Simulation summary

DFT (PBE) run on HgCdTe₂ (P3m1), +1% uniaxial strain along [11-20] finished: lowest zone-center optical phonon frequency (negative if imaginary) = 20.62 cm-1
EAM (force field) run on Pt2CuAl (P4/mmm), +2.4% uniaxial strain along [001] (remark: doubtful: it relaxed to a cell whose proportions differ from the given one's by over 8%) finished: lowest zone-center optical phonon frequency (negative if imaginary) = 96.20 cm-1
SevenNet-0 (machine-learned potential) run on In2GaAlO6 (R3) finished: lowest zone-center optical phonon frequency (negative if imaginary) = 131.1 cm-1
PET-MAD-S 1.6 (machine-learned potential) run on PtSn₂S₄Se₂, sheet, +1.6% biaxial strain in its plane finished: lowest zone-center optical phonon frequency (negative if imaginary) = 57.29 cm-1
DFT-LDA run on WTiN₂ (Pmm2) (remark: doubtful: differences from other cells or methods may come from unequal k-meshes, smearings or other settings) finished: lowest zone-center optical phonon frequency (negative if imaginary) = 250.7 cm-1
DFT (PBEsol) run on TiN (titanium mononitride), +2% biaxial strain in the (110) plane finished: lowest zone-center optical phonon frequency (negative if imaginary) = 473.0 cm-1
revPBE+D3 run on hexagonal rubidium antimonide (P6₃/mmc), -4.5% uniaxial strain along [1-100] finished: lowest zone-center optical phonon frequency (negative if imaginary) = 31.65 cm-1
r2SCAN meta-GGA run on ScYSi₂O₇ (C2), +1.2% biaxial strain in the (001) plane finished: lowest zone-center optical phonon frequency (negative if imaginary) = 120.2 cm-1, mean high-frequency relative permittivity = 3.218, static refractive index n(0) averaged over directions = 1.794
PET-OMat-S (machine-learned potential) run on Sn₂Ru₂Th (I4/mmm) finished: lowest zone-center optical phonon frequency (negative if imaginary) = 23.31 cm-1
PBE+D3(BJ) run on GaInSeTe (P3̄m1) finished: lowest zone-center optical phonon frequency (negative if imaginary) = 16.69 cm-1
DFT (PBEsol) run on NaKF₂ (R3̄m) finished: lowest zone-center optical phonon frequency (negative if imaginary) = 135.2 cm-1
PET-MAD-S 1.6 (machine-learned potential) run on Cu2SnWO6 (R-3) finished: lowest zone-center optical phonon frequency (negative if imaginary) = 90.11 cm-1
rev-vdW-DF2 run on BN (P-6m2), +3% uniaxial strain along [11-20], other dimensions held finished: lowest zone-center optical phonon frequency (negative if imaginary) = 49.21 cm-1
PET-OMAD-S (machine-learned potential) run on Mg2AsI (R3m), -1.5% biaxial strain in the (0001) plane finished: lowest zone-center optical phonon frequency (negative if imaginary) = 38.42 cm-1
MACE-MPA-0+D3(BJ) (machine-learned potential) run on AlInCu₂O₄ (P3̄m1), +3.6% uniaxial strain along [1-100], other dimensions held finished: lowest zone-center optical phonon frequency (negative if imaginary) = 48.56 cm-1
MACE-MPA-0 (machine-learned potential) run on LuScO₃ (lutetium scandate) (P3m1) finished: lowest zone-center optical phonon frequency (negative if imaginary) = 139.9 cm-1
DFT (PBE) run on Ga₄Sb₃P (P4̄3m) finished: lowest zone-center optical phonon frequency (negative if imaginary) = 60.83 cm-1
SevenNet-l3i5 (machine-learned potential) run on Hf₂In₂O₇ (C2/m) finished: lowest zone-center optical phonon frequency (negative if imaginary) = 44.14 cm-1
SevenNet-l3i5 (machine-learned potential) run on SnPbO₂S (Amm2) finished: lowest zone-center optical phonon frequency (negative if imaginary) = -144.2 cm-1
PBEsol+D3(BJ) run on Cs₂ClBr (R3̄m) finished: lowest zone-center optical phonon frequency (negative if imaginary) = 53.79 cm-1
SevenNet-0 (machine-learned potential) run on Sn₄CuAg₁₁ (Pm) finished: lowest zone-center optical phonon frequency (negative if imaginary) = 27.54 cm-1
r2SCAN meta-GGA run on sulvanite copper niobium sulfide, +2% uniaxial strain along [001] finished: lowest zone-center optical phonon frequency (negative if imaginary) = 73.31 cm-1
DFT (PBEsol) run on rock-salt lanthanum arsenide, -1% biaxial strain in the (001) plane finished: lowest zone-center optical phonon frequency (negative if imaginary) = 121.5 cm-1
DFT (PBEsol) run on NbVRb₂O₆ (Fm3̄m) finished: lowest zone-center optical phonon frequency (negative if imaginary) = -402.7 cm-1, extraordinary minus ordinary refractive index = 0.000
PET-OMat-S (machine-learned potential) run on FeMn (P4/mmm) finished: lowest zone-center optical phonon frequency (negative if imaginary) = 187.1 cm-1
DFT (PBE) run on fluorite-type cobalt disilicide (Fm3̄m), at 6 GPa finished: lowest zone-center optical phonon frequency (negative if imaginary) = 345.2 cm-1
DFT (PBEsol) run on Zn₃CdS₂Se₂ (R3m), +2.4% biaxial strain in the (11-20) plane, other dimensions held finished: lowest zone-center optical phonon frequency (negative if imaginary) = 40.39 cm-1
PET-OMat-S (machine-learned potential) run on PbSnGe₃SiN₈ (Pm) finished: lowest zone-center optical phonon frequency (negative if imaginary) = -71.76 cm-1
SevenNet-l3i5+D3(BJ) (machine-learned potential) run on In₄PAs₂Sb (Amm2) finished: lowest zone-center optical phonon frequency (negative if imaginary) = 26.49 cm-1
PET-OMat-S+D3(BJ) (machine-learned potential) run on GaMgSe₂I (P2/m) finished: lowest zone-center optical phonon frequency (negative if imaginary) = 43.87 cm-1
DFT-LDA run on Ta₂W (P3̄m1) finished: lowest zone-center optical phonon frequency (negative if imaginary) = 124.4 cm-1
PET-MAD-S 1.6 (machine-learned potential) run on wurtzite mercuric selenide finished: lowest zone-center optical phonon frequency (negative if imaginary) = 24.65 cm-1